compound & space group & method & result \\
\hline
tetragonal Nb$_5$Ni$_4$P$_4$ & I4/m & r2SCAN & single-crystal elastic constant C16 -0.9 GPa \\
hexagonal La$_3$AgSnSe$_7$ & P6$_3$ & r2SCAN+rVV10 & single-crystal elastic constant C11 93.3 GPa; single-crystal elastic constant C12 30.9 GPa; single-crystal elastic constant C13 42.4 GPa; single-crystal elastic constant C33 81.8 GPa; single-crystal elastic constant C44 29.5 GPa \\
triclinic Mn$_4$O$_7$ & P$\bar{1}$ & r2SCAN+U & single-crystal elastic constant C44 72.1 GPa; single-crystal elastic constant C55 98.7 GPa; single-crystal elastic constant C66 82.2 GPa; single-crystal elastic constant C14 9.1 GPa; single-crystal elastic constant C15 -11.8 GPa; single-crystal elastic constant C16 -22.7 GPa \\
Ti3AuC & Cmcm & r2SCAN & single-crystal elastic constant C11 308 GPa; single-crystal elastic constant C12 120 GPa; single-crystal elastic constant C13 97.0 GPa; single-crystal elastic constant C22 225 GPa; single-crystal elastic constant C23 117 GPa; single-crystal elastic constant C33 332 GPa \\
monoclinic Li$_2$Sn(OH)$_6$·2H$_2$O & P2$_1$/c & r2SCAN+rVV10 & single-crystal elastic constant C44 10.4 GPa; single-crystal elastic constant C55 30.5 GPa; single-crystal elastic constant C66 13.8 GPa; single-crystal elastic constant C15 -2.1 GPa; single-crystal elastic constant C25 0.8 GPa; single-crystal elastic constant C35 0.9 GPa \\
orthorhombic ScTi$_2$ & Cmcm & r2SCAN & single-crystal elastic constant C44 40.7 GPa; single-crystal elastic constant C55 48.1 GPa; single-crystal elastic constant C66 39.4 GPa \\
tetragonal ordered SrTe$_{0.5}$S$_{0.5}$ & P4/mmm & r2SCAN+rVV10 & single-crystal elastic constant C11 78.6 GPa; single-crystal elastic constant C12 36.7 GPa; single-crystal elastic constant C13 13.2 GPa; single-crystal elastic constant C33 103 GPa; single-crystal elastic constant C44 19.9 GPa; single-crystal elastic constant C66 44.7 GPa \\
monoclinic Sr$_2$Fe$_2$P$_2$N & C2/m & r2SCAN & single-crystal elastic constant C44 40.2 GPa; single-crystal elastic constant C55 48.7 GPa; single-crystal elastic constant C66 47.4 GPa; single-crystal elastic constant C15 -3.6 GPa; single-crystal elastic constant C25 15.1 GPa; single-crystal elastic constant C35 -9.5 GPa \\